Q: What does optB88-vdW give for C replacing N in γ-Si3N4 (x_C = 3.12%)?
A: The cell spin magnetic moment is 1 μB and the largest atomic spin magnetic moment is 0.427 μB.

Q: What does r²SCAN+rVV10 give for Te replacing I (6-fold site) in KYF2I2 (R3m, rhombohedral) (on 1 of 8 sublattice sites) (remark: doubtful: the moment doesn't fit the electron count, so bands are partly filled on this k-mesh)?
A: The cell spin magnetic moment is 0.778 μB and the largest atomic spin magnetic moment is 0.172 μB.

Q: What does PBE0 give for C replacing N (site 2 of 6) in Y3Sc2AlN6 (P3m1, trigonal) (x_C = 5.56%) (remark: doubtful: the moment doesn't fit the electron count, so bands are partly filled on this k-mesh)?
A: The cell spin magnetic moment is 0.553 μB and the largest atomic spin magnetic moment is 0.199 μB.

Q: What does SCAN give for Ta replacing Sn in SnSiO4 (I41/amd, tetragonal) (x_Ta = 25%) (remark: doubtful)?
A: The cell spin magnetic moment is 0.333 μB and the largest atomic spin magnetic moment is 0.073 μB.

Task: estimate the LDA result for Si substituting for Ga (site 1 of 2) in Ga2InP3 (P3m1) (1 in 8) (remark: doubtful).
Answer: cell spin magnetic moment 0.199 μB and largest atomic spin magnetic moment 0.020 μB

Q: What does PBEsol+D3(BJ) give for O replacing N in Sr2NBr (R-3m, rhombohedral) (on 1 of 7 sublattice sites) (remark: doubtful)?
A: The cell spin magnetic moment is 0.000 μB and the largest atomic spin magnetic moment is 0.000 μB.

Q: What does vdW-DF-cx give for Sc replacing Ti (site 1 of 2) in Ti3VO8 (Cmmm, orthorhombic) (on 1 of 6 sublattice sites)?
A: The cell spin magnetic moment is 0.995 μB and the largest atomic spin magnetic moment is 0.540 μB.

Task: estimate the LDA result for Ag replacing Cd in CdZn7S8 (P3m1, trigonal) (on 1 of 4 sublattice sites) (remark: doubtful: the moment doesn't fit the electron count, so bands are partly filled on this k-mesh).
Answer: cell spin magnetic moment 0.556 μB and largest atomic spin magnetic moment 0.123 μB

Task: estimate the PBEsol+D3(BJ) result for a neutral H interstitial in Li3Sb (Fm-3m) (32-atom cell) (remark: doubtful).
Answer: cell spin magnetic moment 0.000 μB and largest atomic spin magnetic moment 0.000 μB

Q: What does GGA-PBEsol give for a neutral vacancy on the Al sublattice (site 1 of 5) in InAl5P6 (P3m1, trigonal) (48-atom supercell) (remark: doubtful: the moment doesn't fit the electron count, so bands are partly filled on this k-mesh)?
A: The cell spin magnetic moment is 0.780 μB and the largest atomic spin magnetic moment is 0.092 μB.

Q: What does PBE+D3 give for Al replacing Mg (site 1 of 3) in Mg6SnZnO8 (C2/m, monoclinic) (x_Al = 8.33%) (remark: doubtful: the moment doesn't fit the electron count, so bands are partly filled on this k-mesh)?
A: The cell spin magnetic moment is 0.510 μB and the largest atomic spin magnetic moment is 0.116 μB.

Q: What does GGA-PBE give for a neutral vacancy on the Cu sublattice in delafossite LaCuO2 (R-3m, rhombohedral) (biaxially strained by -1.5% in the (0001) plane (ordered-cell indices), supercell of 28 atoms)?
A: The cell spin magnetic moment is 1 μB and the largest atomic spin magnetic moment is 0.097 μB.